First-principles data

| compound | space group | system | functional | median mean free path Λ of thermal energy carriers [nm] | median speed of heat-carrying phonons [km/s] | thermal-conductivity-weighted median phonon lifetime [ps] |
|---|---|---|---|---|---|---|
| Sr5Sn2P6 | Pbam | at 300 K | r2SCAN+rVV10 | 35 | 2.4 | 13 |
| Ca3AlSb3 | Pnma | at 600 K | r2SCAN+rVV10 | 14 | 2.2 | 6.4 |